Calculated properties

[DFT (PBEsol)] Ge1 O5 Sc2 (space group C2/c), +2% uniaxial strain along [010], other dimensions held: strain energy = 3.745 meV per atom, axial stress under uniaxial loading (tensile positive) = 4.704 GPa
[rev-vdW-DF2] SnGeSSe3 (space group P3m1), +1.6% biaxial strain in the (0001) plane (remark: doubtful: it relaxed to a cell whose proportions differ from the given one's by over 8%): strain energy = 3.465 meV per atom, ⟨σ_∥⟩ (tension positive) = 0.920 GPa
[GFN1-xTB (tight binding)] Bi4 S1 Se1 Te4 (space group P2/m), -2.25% uniaxial strain along [010], other dimensions held (remark: doubtful: it relaxed to a cell whose proportions differ from the given one's by over 8%): strain energy = 4.930 meV per atom, axial stress under uniaxial loading (tensile positive) = -2.623 GPa
[r2SCAN meta-GGA] Ag2 S3 Sn1 Te1 Zn1 (space group Cm), +3% shear strain between [100] and [010]: strain energy = 0.586 meV per atom, shear stress = 0.252 GPa
[PET-OMat-S (machine-learned potential)] Ag1 Ni2 S4 (space group P2/m), -2.4% biaxial strain in the (001) plane, other dimensions held: strain energy = 11.82 meV per atom, ⟨σ_∥⟩ (tension positive) = -4.759 GPa
[PET-OMAD-S (machine-learned potential)] Ge2 In4 La3 (space group C2/m), -1.5% biaxial strain in the (001) plane: strain energy = 5.653 meV per atom, ⟨σ_∥⟩ (tension positive) = -2.334 GPa
[PET-OMAD-S (machine-learned potential)] Hf4Nb4Mo (space group I4/mmm), +2.4% uniaxial strain along [100]: strain energy = 2.739 meV per atom, axial stress under uniaxial loading (tensile positive) = 2.018 GPa
[PET-MAD-S 1.6 (machine-learned potential)] Pd5ZnBi (space group P4/mmm), +1% biaxial strain in the (001) plane: strain energy = 0.911 meV per atom, ⟨σ_∥⟩ (tension positive) = 0.828 GPa
[EAM (force field)] Au5Al (space group P4/mmm), +1.6% biaxial strain in the (001) plane, other dimensions held: strain energy = 7.257 meV per atom, ⟨σ_∥⟩ (tension positive) = 4.067 GPa
[r2SCAN meta-GGA] Ag5 F2 O4 P1 (space group Amm2), -1.5% uniaxial strain along [100]: strain energy = 0.766 meV per atom, axial stress under uniaxial loading (tensile positive) = -1.168 GPa
[PET-OMat-S (machine-learned potential)] B4 Cu2 Mo1 (space group Immm), +1.5% uniaxial strain along [010]: strain energy = 1.506 meV per atom, axial stress under uniaxial loading (tensile positive) = 3.553 GPa
[PET-OMat-S (machine-learned potential)] Ti6MoFe (space group I4/mmm), +2.25% uniaxial strain along [001], other dimensions held: strain energy = 4.396 meV per atom, axial stress under uniaxial loading (tensile positive) = 3.861 GPa
[GFN1-xTB (tight binding)] C1 N1 Ti2 (space group C2/m), +3% uniaxial strain along [100], other dimensions held: strain energy = 11.61 meV per atom, axial stress under uniaxial loading (tensile positive) = 11.58 GPa
[vdW-DF-cx] Cl2 H1 Na1 (space group Pnnm), +1.5% uniaxial strain along [010]: strain energy = 0.278 meV per atom, axial stress under uniaxial loading (tensile positive) = 0.297 GPa
[GFN1-xTB (tight binding)] Nb7Ni (space group R-3m), -1% uniaxial strain along [11-20]: strain energy = 0.429 meV per atom, axial stress under uniaxial loading (tensile positive) = -0.871 GPa
[rVV10] C₁₄H₄S₁₂ (space group P-1), +3% uniaxial strain along [010]: strain energy = 0.932 meV per atom, axial stress under uniaxial loading (tensile positive) = 0.577 GPa
[SevenNet-0 (machine-learned potential)] tetragonal SrSnO₃ (space group I4/mcm), +3% biaxial strain in the (001) plane: strain energy = 17.80 meV per atom, ⟨σ_∥⟩ (tension positive) = 6.665 GPa
[rev-vdW-DF2] S1 Se1 Sn1 (space group P6₃mc), +3% biaxial strain in the (0001) plane: strain energy = 15.93 meV per atom, ⟨σ_∥⟩ (tension positive) = 3.304 GPa
[r2SCAN meta-GGA] LaAlTiO5 (space group C2/c), +3% biaxial strain in the (001) plane, other dimensions held: strain energy = 20.65 meV per atom, ⟨σ_∥⟩ (tension positive) = 8.618 GPa
[r2SCAN meta-GGA] Al4 As2 Cd1 P2 S1 (space group Pm), -1.5% biaxial strain in the (001) plane: strain energy = 5.472 meV per atom, ⟨σ_∥⟩ (tension positive) = -2.623 GPa
[SOGGA] Cu2 Ga4 In1 (space group C2/m), -3% biaxial strain in the (100) plane (remark: doubtful): strain energy = 11.62 meV per atom
[PET-OMat-S (machine-learned potential)] C1 Ge3 Si2 (space group Cm), +2% biaxial strain in the (001) plane, other dimensions held: strain energy = 9.359 meV per atom, ⟨σ_∥⟩ (tension positive) = 4.051 GPa
[r2SCAN+D3(BJ)] W2MoS2Se2Te2 (space group P3m1), +1.5% biaxial strain in the (0001) plane: strain energy = 6.484 meV per atom, ⟨σ_∥⟩ (tension positive) = 3.208 GPa
[MACE-MPA-0+D3(BJ) (machine-learned potential)] AuCl3 (space group P21/c), +3% biaxial strain in the (001) plane: strain energy = 2.037 meV per atom, ⟨σ_∥⟩ (tension positive) = 0.334 GPa